Formula & System & Method & Remark & Result \\
\hline
a-SiO2 slab with 4.1 surface OH per nm² & reaction Mo(MeCp)(CO)2(NO) → Mo(MeCp)(CO)(NO)* + CO (Mo(MeCp)(CO)2(NO) = dicarbonyl(methylcyclopentadienyl)(nitrosyl)molybdenum) at a full inhibitor layer of (dimethylamino)trimethylsilane (bound by SiMe3(NMe2) + H* → SiC3H9* + C2H7N; 2.8 per nm²), surface cell area 1.45 nm², p = 10 Pa & transition-state theory on r2SCAN+rVV10 & not checked against measurements; one patch of a glass that a learned potential made; the slab has a lower form; with estimated vibrations & Arrhenius Ea of the reaction from the adsorbed state at 250 °C 2.33 eV; log10 of the first-order pre-exponential factor for reaction of the adsorbed species in s⁻¹ at 250 °C 12.0; log10 of the rate constant from the adsorbed state in s⁻¹ at 250 °C -10.5; log10(k_−1/s⁻¹) for the reverse step at 250 °C 9.5; log10 of the fraction of impinging molecules that react at 250 °C -24.0 \\
pristine Cu(111) & reaction Ru(EtCp)2 → C14H17Ru* + H* (by C-H scission; Ru(EtCp)2 = bis(ethylcyclopentadienyl)ruthenium) at a full inhibitor layer of (dimethylamino)dimethyl(octyl)silane (bound by SiMe2(nOct)(NMe2) → SiC12H28N* + ½ H2; 1.3 per nm²), less one molecule per cell,, surface cell area 1.48 nm², p = 10 Pa & transition-state theory on r2SCAN+rVV10 & not checked against measurements; with estimated vibrations & Arrhenius Ea of the reaction from the adsorbed state at 250 °C 1.27 eV; log10 of the first-order pre-exponential factor for reaction of the adsorbed species in s⁻¹ at 250 °C 13.9; log10 of the rate constant from the adsorbed state in s⁻¹ at 250 °C 1.6; log10(k_−1/s⁻¹) for the reverse step at 250 °C 2.2; log10 of the fraction of impinging molecules that react at 250 °C -4.5 \\
unpassivated a-HfO2 slab without adsorbates & reaction Ru(dmbd)(CO)3 → Ru(dmbd)(CO)2* + CO (Ru(dmbd)(CO)3 = tricarbonyl(2,3-dimethylbutadiene)ruthenium), surface cell area 1.19 nm², p = 10 Pa & transition-state theory on rev-vdW-DF2//r2SCAN+rVV10 & this method missed its lab check on sticking probabilities; a lower path may exist; one patch of a glass that a learned potential made & Arrhenius Ea of the reaction from the adsorbed state at 250 °C 1.30 eV; log10 of the rate constant from the adsorbed state in s⁻¹ at 250 °C -0.5; log10(k_−1/s⁻¹) for the reverse step at 250 °C 9.8; log10 of the fraction of impinging molecules that react at 250 °C -10.4 \\
pristine Ru(0001) & reaction CoCp2 → C10H9Co* + H* (by C-H scission; CoCp2 = bis(cyclopentadienyl)cobalt) at a full inhibitor layer of acetic acid (bound by AcOH → C2H3O2* + ½ H2; 7.6 per nm²), less one molecule per cell,, surface cell area 1.57 nm², p = 10 Pa & transition-state theory on rev-vdW-DF2//r2SCAN+rVV10 & not checked against measurements; with estimated vibrations & Arrhenius Ea of the reaction from the adsorbed state at 250 °C 2.04 eV; log10 of the rate constant from the adsorbed state in s⁻¹ at 250 °C -7.9; log10(k_−1/s⁻¹) for the reverse step at 250 °C 13.0; log10 of the fraction of impinging molecules that react at 250 °C -22.5 \\
bare W(110) & reaction Hf(NMe2)4 → C8H23HfN4* + H* (by C-H scission; Hf(NMe2)4 = tetrakis(dimethylamido)hafnium) at a full inhibitor layer of (dimethylamino)dimethyl(3,3,3-trifluoropropyl)silane (bound by SiMe2(C2H4CF3)(NMe2) → SiC6H13NF3* + CH3*; 1.3 per nm²), less one molecule per cell,, 1.48 nm² cell, gas at 10 Pa & transition-state theory on optB88-vdW//r2SCAN+rVV10 & not checked against measurements; with estimated vibrations & Arrhenius Ea of the reaction from the adsorbed state at 250 °C 0.43 eV; log10 of the rate constant from the adsorbed state in s⁻¹ at 250 °C 8.9; log10(k_−1/s⁻¹) for the reverse step at 250 °C 1.5; log10 of the fraction of impinging molecules that react at 250 °C 0.0 \\
hydroxylated rutile SnO2(110) (4.7 terminal and 4.7 bridging OH per nm²) & reaction O-H* + Ru(tmm)(CO)3 → O-Ru(CO)3(tmm·H)* (Ru(tmm)(CO)3 = tricarbonyl(trimethylenemethane)ruthenium) at a full inhibitor layer of (dimethylamino)trimethylsilane (bound by SiMe3(NMe2) + H* → SiC3H9* + C2H7N; 2.3 per nm²), less one molecule per cell,, surface cell area 1.29 nm², p = 10 Pa & transition-state theory on r2SCAN+rVV10 & not checked against measurements; sensitive to the slab's thickness; with estimated vibrations & Arrhenius Ea of the reaction from the adsorbed state at 250 °C 1.32 eV; log10 of the first-order pre-exponential factor for reaction of the adsorbed species in s⁻¹ at 250 °C 12.7; log10 of the rate constant from the adsorbed state in s⁻¹ at 250 °C 0.1; log10(k_−1/s⁻¹) for the reverse step at 250 °C 1.9; log10 of the one-way (forward) rate per site in s⁻¹ at 250 °C, with no reverse reaction -7.5 \\
clean c-TaN(100), distorted & reaction BuSH → SBu* + H* (by S-H scission, on the surface's metal atoms; BuSH = butanethiol), surface cell area 1.54 nm², p = 10 Pa & transition-state theory on optB88-vdW//r2SCAN+rVV10 & r2SCAN+rVV10 missed its lab check on sticking probabilities; a structure isn't fully relaxed; its electronic state is in doubt; the ideal slab's distortion is peculiar to this cell & Arrhenius Ea of the reaction from the adsorbed state at 250 °C 0.07 eV; log10 of the rate constant from the adsorbed state in s⁻¹ at 250 °C 12.4; log10(k_−1/s⁻¹) for the reverse step at 250 °C 0.6; log10 of the fraction of impinging molecules that react at 250 °C 0.0 \\
2×1 reconstruction of Si(100) with one OH and one H coadsorbed on each dimer and OH at the same end of every dimer in a row & reaction Ru(tmm)(CO)3 → Ru(tmm)(CO)2* + CO (Ru(tmm)(CO)3 = tricarbonyl(trimethylenemethane)ruthenium) at a full inhibitor layer of (dimethylamino)trimethylsilane (bound by SiMe3(NMe2) + H* → SiC3H9* + C2H7N; 3.4 per nm²), surface cell area 1.18 nm², p = 10 Pa & transition-state theory on rev-vdW-DF2//r2SCAN+rVV10 & not checked against measurements; a surface atom is drawn up, over an unknown barrier; from a constrained structure, not a true saddle; its electronic state is in doubt; other bonds change too; with estimated vibrations & Arrhenius Ea of the reaction from the adsorbed state at 250 °C 5.22 eV; log10 of the rate constant from the adsorbed state in s⁻¹ at 250 °C -37.1; log10 of the fraction of impinging molecules that react at 250 °C -52.4 \\
amorphous Si3N4 surface with 4.3 NH2 nm⁻² and 4.3 NH nm⁻² & reaction N-H* + MoCl5 → N-MoCl4* + HCl at a full inhibitor layer of phenol (bound by phenol → C6H5O* + H*; 1.7 per nm²), surface cell area 1.16 nm², p = 10 Pa & transition-state theory on r2SCAN+rVV10 & not checked against measurements; its edge-sharing tetrahedra may be unusually reactive; one patch of a glass that a learned potential made; the slab has a lower form; with estimated vibrations & Arrhenius Ea of the reaction from the adsorbed state at 400 °C 1.03 eV; log10 of the first-order pre-exponential factor for reaction of the adsorbed species in s⁻¹ at 400 °C 13.2; log10 of the rate constant from the adsorbed state in s⁻¹ at 400 °C 5.5; log10(k_−1/s⁻¹) for the reverse step at 400 °C 9.1; log10 of the fraction of impinging molecules that react at 400 °C -2.0 \\
bare TiN(100) & reaction [C4H9S]* + ZnEt2 → Et* + [C4H9S]ZnEt (ZnEt2 = diethylzinc) at a full inhibitor layer of butanethiol (bound by BuSH → C4H9S* + ½ H2; 5.6 per nm²), 1.78 nm² cell, gas at 10 Pa & transition-state theory on r2SCAN+rVV10 & not checked against measurements; from a constrained structure, not a true saddle; its electronic state is in doubt; the products lie above the transition state; the reference layer relaxed to a lower form; the top may be a constrained point on the way into the layer; with estimated vibrations & Arrhenius Ea of the reaction from the adsorbed state at 250 °C 1.74 eV; log10 of the first-order pre-exponential factor for reaction of the adsorbed species in s⁻¹ at 250 °C 13.3; log10 of the rate constant from the adsorbed state in s⁻¹ at 250 °C -3.4 \\
GaN(0001) with three OH and one H2O per four surface Ga atoms & reaction O-H* + MoO2Cl2 → O-MoO2Cl* + HCl, surface cell area 1.05 nm², p = 10 Pa & transition-state theory on optB88-vdW//r2SCAN+rVV10 & r2SCAN+rVV10 missed its lab check on sticking probabilities; a lower path may exist; includes a rearrangement of the surface; other bonds change too; the polar slab has an unscreened field; the slab has a lower form & Arrhenius Ea of the reaction from the adsorbed state at 250 °C 0.94 eV; log10 of the rate constant from the adsorbed state in s⁻¹ at 250 °C 3.6 \\
hydroxylated m-ZrO2(-111) slab carrying 4.5 bridging OH per nm² & reaction O-H* + HfCl4 → O-HfCl3* + HCl at a full inhibitor layer of acetic acid (bound by AcOH + OH* → C2H3O2* + H2O; 4.5 per nm²), less one molecule per cell,, surface cell area 1.33 nm², p = 10 Pa & transition-state theory on optB88-vdW//r2SCAN+rVV10 & not checked against measurements; with estimated vibrations & Arrhenius Ea of the reaction from the adsorbed state at 250 °C 0.65 eV; log10 of the rate constant from the adsorbed state in s⁻¹ at 250 °C 6.8; log10(k_−1/s⁻¹) for the reverse step at 250 °C 10.3; kB T² d ln k_des/dT for the gaseous product at 250 °C 0.60 eV; log10 of the first-order rate constant for desorption of the gaseous product in s⁻¹ at 250 °C 9.4; log10 of the fraction of impinging molecules that react at 250 °C 0.0 \\
bare NiSi(010), in the setting Pnma, whose b is the shortest axis & reaction Mo(CO)6 → Mo(CO)5* + CO*, 1.13 nm² cell, gas at 10 Pa & transition-state theory on rev-vdW-DF2//r2SCAN+rVV10 & this method missed its lab check on sticking probabilities; a lower path may exist; the slab has a lower form & Arrhenius Ea of the reaction from the adsorbed state at 250 °C 1.04 eV; log10 of the rate constant from the adsorbed state in s⁻¹ at 250 °C 4.9; log10(k_−1/s⁻¹) for the reverse step at 250 °C -3.1; log10 of the one-way (forward) rate per site in s⁻¹ at 250 °C, with no reverse reaction -0.3 \\
amorphous MoO3 with 4.1 OH per nm² (a model of molybdenum's native oxide) & reaction [C2H3O2]* + MoO2Cl2 → Cl* + [C2H3O2]MoO2Cl* at a full inhibitor layer of acetic acid (bound by AcOH + OH* → C2H3O2* + H2O; 4.1 per nm²), 1.46 nm² cell, gas at 10 Pa & transition-state theory on r2SCAN+rVV10 & not checked against measurements; a structure isn't fully relaxed; from a constrained structure, not a true saddle; one patch of a glass that a learned potential made; the reference layer relaxed to a lower form; with estimated vibrations & Arrhenius Ea of the reaction from the adsorbed state at 400 °C 0.73 eV; log10 of the first-order pre-exponential factor for reaction of the adsorbed species in s⁻¹ at 400 °C 13.2; log10 of the rate constant from the adsorbed state in s⁻¹ at 400 °C 7.7; log10(k_−1/s⁻¹) for the reverse step at 400 °C 6.9; log10 of the one-way (forward) rate per site in s⁻¹ at 400 °C, with no reverse reaction -0.7 \\
OH-covered wurtzite CoO(0001) (5.7 bridging OH/nm²) as a model for the native oxide on Co & reaction O-H* + HfCl4 → O-HfCl3* + HCl at a full inhibitor layer of (dimethylamino)trimethylsilane (bound by SiMe3(NMe2) + H* → SiC3H9* + C2H7N; 2.8 per nm²), less one molecule per cell,, surface cell area 1.40 nm², p = 10 Pa & transition-state theory on optB88-vdW//r2SCAN+rVV10 & not checked against measurements; from a constrained structure, not a true saddle; the products lie above the transition state; this method nearly closes the oxide's gap; with estimated vibrations & Arrhenius Ea of the reaction from the adsorbed state at 250 °C 0.94 eV; log10 of the rate constant from the adsorbed state in s⁻¹ at 250 °C 4.1; log10 of the fraction of impinging molecules that react at 250 °C 0.0 \\
F-terminated amorphous Al2O3 (7.2 F nm⁻²) & reaction Ru(EtCp)2 → Ru(EtCp)* + EtCp* (Ru(EtCp)2 = bis(ethylcyclopentadienyl)ruthenium), surface cell area 1.11 nm², p = 10 Pa & transition-state theory on ωB97M-V//r2SCAN+rVV10 & r2SCAN+rVV10 missed its lab check on sticking probabilities; an unconfirmed saddle; crowded by its periodic images; one patch of a glass that a learned potential made; the saddle may be that of another motion; the slab has a lower form; with estimated vibrations & Arrhenius Ea of the reaction from the adsorbed state at 250 °C 3.55 eV; log10 of the rate constant from the adsorbed state in s⁻¹ at 250 °C -21.3; log10(k_−1/s⁻¹) for the reverse step at 250 °C 8.3; log10 of the one-way (forward) rate per site in s⁻¹ at 250 °C, with no reverse reaction -23.3 \\
hydroxylated hexagonal La2O3(0001) slab with a surface OH concentration of 10.0 nm⁻² & reaction [C6H6N]* + MoO2Cl2 → Cl* + [C6H6N]MoO2Cl at a full inhibitor layer of aniline (bound by aniline + OH* → C6H6N* + H2O; 3.3 per nm²), less one molecule per cell,, surface cell area 1.20 nm², p = 10 Pa & transition-state theory on HSE06-D3(BJ)//r2SCAN+rVV10 & not checked against measurements; from a constrained structure, not a true saddle; the products lie above the transition state; the slab has a lower form; the surface has many forms, and lower ones may exist; with estimated vibrations & Arrhenius Ea of the reaction from the adsorbed state at 400 °C 0.16 eV; log10 of the rate constant from the adsorbed state in s⁻¹ at 400 °C 12.0; log10 of the fraction of impinging molecules that react at 400 °C 0.0 \\
pristine Rh(111) & reaction HfCl4 → HfCl4* (between the inhibitors) at a full inhibitor layer of (dimethylamino)trimethylsilane (bound by SiMe3(NMe2) → SiC5H14N* + ½ H2; 2.0 per nm²), surface cell area 0.99 nm², p = 10 Pa & transition-state theory on rev-vdW-DF2//r2SCAN+rVV10 & not checked against measurements; from a constrained structure, not a true saddle; its electronic state is in doubt; r2SCAN+rVV10's magnetism here may be an artefact; the inhibitors move aside, over an unknown barrier; the top may be a constrained point on the way into the layer; with estimated vibrations & Arrhenius Ea of the reaction from the adsorbed state at 250 °C 0.71 eV; log10 of the rate constant from the adsorbed state in s⁻¹ at 250 °C 5.7; log10(k_−1/s⁻¹) for the reverse step at 250 °C -2.3; log10 of the fraction of impinging molecules that react at 250 °C -5.9 \\